{"compound": "CuGaSi₂O₆", "space_group": "#146", "system": "-1% biaxial strain in the (0001) plane", "method": "rSCAN", "remark": "doubtful", "hole mass (harmonic mean over directions) [m_e]": 5.050}
{"compound": "MgZn₆S₆Se", "space_group": "#160", "method": "PBEsol+D3", "hole mass (harmonic mean over directions) [m_e]": 0.439}